First-principles data

The reaction O-H* + Ru(tmm)(CO)3 → O-Ru(CO)3(tmm·H)* (Ru(tmm)(CO)3 = tricarbonyl(trimethylenemethane)ruthenium) on aminated m-HfO2(001) with 3.8 bridging NH2/nm² and 3.8 bridging OH/nm² (simulation cell cross-section 1.06 nm²) was studied in rev-vdW-DF2//r²SCAN+rVV10 (remark: not checked against measurements; the slab has a lower form), where its reaction energy from the separated reactants to the adsorbed products equals -0.45 eV.